Crystal & Symmetry & Case & Method & Lattice constant a [Å] & Lattice constant c [Å] & Density [g/cm³] & Mean distance to the nearest neighbour [Å] & Shortest distance from Ca to its first shell of neighbours [Å] & Longest distance from Ca to its first shell of neighbours [Å] \\
\hline
tetragonal CaCoRuGe₂ & I4̄m2 & +1.6% uniaxial strain along [001] & DFT-r2SCAN & 4.077 & 10.37 & 6.654 & 2.540 & 3.191 & 3.298 \\